Calculated properties

Al2 Y1 (Fd$\bar{3}$m), Cl-for-Y substitution (Cl$_{Y}$) | PBEsol + defect scattering theory (remark: not checked against measurements) | dρ_0/dc (c → 0) 42.9 μΩ cm per at.%